Q: What does DD-r2SCAN + one-dimensional multiphonon theory with HSE06 coupling give for a pair made of a vacancy on the O sublattice and Zr substituting for Hf (V_O–Zr_Hf) in monoclinic HfO₂ (3-coordinate O site, mean O–Hf bond length 2.08 Å, spin-only moments 1 μB (charge +1) and 0 μB (charge 0), charge 0 in a higher-lying local minimum) (remark: other routes probably dominate; such values missed their lab check badly, and real capture can be far faster)?
A: The electron capture cross section by direct multiphonon emission at 300 K for the defect in charge state +1 is 3.2e-18 cm².